First-principles data

crystal & system & method & remark & result \\
\hline
α-cristobalite SiO$_{2}$(101) at a hydroxyl coverage of 4.9 nm⁻² (one OH per silanol Si) & reaction O-AlCl2* + H2 → O-AlHCl* + HCl (co-reactant's ligand exchange; following O-H* + AlCl3 → O-AlCl2* + HCl; the grafted Al is bonded to one O and one OH of the surface), 1.63 nm² cell & r²SCAN+rVV10 & - & slab HOMO energy vs. vacuum before reaction -8.35 eV; lowest unoccupied eigenvalue of the slab prior to the step (E$_{vac}$ = 0) -1.95 eV; change in the supercell dipole moment along the outward surface normal from the pre-reaction surface to the TS 0.19 e Å \\
Si(110), with one H on each top Si atom & etch step F2(g) → F (on the site's neighbour Si) + F (on the site's own Si), with the surface's Si-Si parted (the first reaction of F2 near the Si-Si back bond of (*Si)(*SiH)SiF2; once the site has reacted with 1 HF), 1.25 nm² cell & r²SCAN+rVV10 & its k-points omit Γ, so the gap may be too wide & slab HOMO energy vs. vacuum before the reaction step -5.50 eV; vacuum-referenced lowest unoccupied eigenvalue of the slab prior to the step -3.45 eV \\